{"formula": "trigonal ordered Hf0.5Ti4.5Ge3", "sg": "P312, No. 149", "xc": "PBEsol", "electronic density of states near the Fermi level (within about 0.4 eV) [states/eV per atom]": 0.744}
{"formula": "SrPt3Si2", "sg": "P63/mmc", "case": "Au substituting for Pt (7-fold site), 1 in 18", "xc": "mBEEF", "remark": "doubtful", "electronic density of states near the Fermi level (within about 0.4 eV) [states/eV per atom]": 0.367}
{"formula": "monoclinic La3YSc2O6", "sg": "C2/m, No. 12", "xc": "mBEEF", "electronic density of states near the Fermi level (within about 0.4 eV) [states/eV per atom]": 0.333}
{"formula": "tetragonal Hf9In2Al", "sg": "P4/mmm, No. 123", "case": "neutral H interstitial (H_i), 24-atom cell", "xc": "r²SCAN", "electronic density of states near the Fermi level (within about 0.4 eV) [states/eV per atom]": 0.727}
{"formula": "tetragonal MgTi2Sn", "sg": "P4/mmm, No. 123", "xc": "r²SCAN", "electronic density of states near the Fermi level (within about 0.4 eV) [states/eV per atom]": 0.920}
{"formula": "WPt6In", "sg": "P4/mmm", "case": "Cd substituting for In, 1 in 4", "xc": "HSE06", "electronic density of states near the Fermi level (within about 0.4 eV) [states/eV per atom]": 0.438}
{"formula": "TaGe2", "sg": "P3212", "case": "Si substituting for Ge, 1 in 18", "xc": "BLYP", "electronic density of states near the Fermi level (within about 0.4 eV) [states/eV per atom]": 0.319}
{"formula": "orthorhombic Hf4BN2", "sg": "Cmcm, No. 63", "case": "substitutional P impurity at the N site (P_N), 1 in 12", "xc": "PBEsol", "electronic density of states near the Fermi level (within about 0.4 eV) [states/eV per atom]": 0.391}
{"formula": "monoclinic Ta2W2Se7Te", "sg": "Pm, No. 6", "case": "substitutional Nb impurity at the Ta site (Nb_Ta) (next to 5 Se and 1 Te), 1 in 4", "xc": "r2SCAN+rVV10", "electronic density of states near the Fermi level (within about 0.4 eV) [states/eV per atom]": 0.395}
{"formula": "monoclinic PdNb2S6", "sg": "C2/m, No. 12", "case": "neutral H interstitial (H_i), 27-atom cell", "xc": "LDA", "electronic density of states near the Fermi level (within about 0.4 eV) [states/eV per atom]": 0.193}
{"formula": "tetragonal ordered La4As2.5P0.5", "sg": "I-4, No. 82", "case": "substitutional Sb impurity at the As site (Sb_As) (site 2 of 2), 10% Sb", "xc": "r2SCAN+SOC", "electronic density of states near the Fermi level (within about 0.4 eV) [states/eV per atom]": 0.801}
{"formula": "trigonal Ru5Co", "sg": "P-3m1, No. 164", "case": "substitutional Cu impurity at the Co site (Cu_Co), 25% Cu", "xc": "r²SCAN", "electronic density of states near the Fermi level (within about 0.4 eV) [states/eV per atom]": 0.829, "spin polarization near the Fermi level [%]": -3.66, "max. atomic spin moment m_s [μ_B]": 1.845}
{"formula": "tetragonal CrNi5Cu2", "sg": "I4/mmm, No. 139", "case": "substitutional Fe impurity at the Cr site (Fe_Cr), 1 in 4", "xc": "PBEsol", "remark": "doubtful", "electronic density of states near the Fermi level (within about 0.4 eV) [states/eV per atom]": 1.155, "spin polarization near the Fermi level [%]": -0.70, "cell spin magnetic moment [μ_B]": 6.992, "max. atomic spin moment m_s [μ_B]": 2.788}
{"formula": "monoclinic In2Sb2SeTe5", "sg": "Cm, No. 8", "xc": "SOGGA", "electronic density of states near the Fermi level (within about 0.4 eV) [states/eV per atom]": 0.211}
{"formula": "orthorhombic NbNiSi", "sg": "Imma, No. 74", "case": "neutral Nb vacancy (V_Nb), 36-atom cell", "xc": "r2SCAN+rVV10", "electronic density of states near the Fermi level (within about 0.4 eV) [states/eV per atom]": 0.612}
{"formula": "monoclinic BaSr2Zn", "sg": "C2/m, No. 12", "xc": "HISS", "electronic density of states near the Fermi level (within about 0.4 eV) [states/eV per atom]": 0.848}
{"formula": "hexagonal TiIrGe", "sg": "P-6m2, No. 187", "xc": "PBEsol", "electronic density of states near the Fermi level (within about 0.4 eV) [states/eV per atom]": 0.630}
{"formula": "cubic Mg3AgIn", "sg": "Pm-3m, No. 221", "xc": "LDA", "electronic density of states near the Fermi level (within about 0.4 eV) [states/eV per atom]": 0.320}
{"formula": "Rh2CuAl", "sg": "P4/mmm", "case": "neutral Cu-on-Al antisite, 32-atom cell", "xc": "HSE06", "electronic density of states near the Fermi level (within about 0.4 eV) [states/eV per atom]": 0.623}
{"formula": "orthorhombic Mg2In5Bi", "sg": "Pbam, No. 55", "case": "neutral Mg vacancy (V_Mg), 32-atom cell", "xc": "HSE06", "electronic density of states near the Fermi level (within about 0.4 eV) [states/eV per atom]": 0.397}
{"formula": "trigonal ordered W0.5Mo0.5Al5", "sg": "P312, No. 149", "case": "neutral W on the Al site (W_Al) (site 2 of 5), 36-atom cell", "xc": "PBEsol", "electronic density of states near the Fermi level (within about 0.4 eV) [states/eV per atom]": 0.303}
{"formula": "trigonal PtSeTe", "sg": "P-3m1, No. 164", "case": "neutral Te on the Se site (Te_Se) (site 1 of 2), 36-atom cell", "xc": "rVV10", "electronic density of states near the Fermi level (within about 0.4 eV) [states/eV per atom]": 0.385}
{"formula": "Sc3Pd2Ni", "sg": "P4/mmm", "case": "neutral O interstitial, 24-atom cell", "xc": "PBEsol", "electronic density of states near the Fermi level (within about 0.4 eV) [states/eV per atom]": 0.649}
{"formula": "rhombohedral Fe3GaAl", "sg": "R-3m, No. 166", "case": "substitutional Cd impurity at the Al site (Cd_Al), 25% Cd", "xc": "PBEsol", "electronic density of states near the Fermi level (within about 0.4 eV) [states/eV per atom]": 0.826, "spin polarization near the Fermi level [%]": -26.37, "cell spin magnetic moment [μ_B]": 22.06, "max. atomic spin moment m_s [μ_B]": 1.988}